Nb₈CuNi₃ [C2/m, monoclinic] by DFT-PBEsol (remark: without LO-TO splitting) → top optical phonon 261 cm⁻¹
LaPtSbO₆ [P312, trigonal] by SevenNet-l3i5 (machine-learned potential) (remark: without LO-TO splitting) → top optical phonon 642 cm⁻¹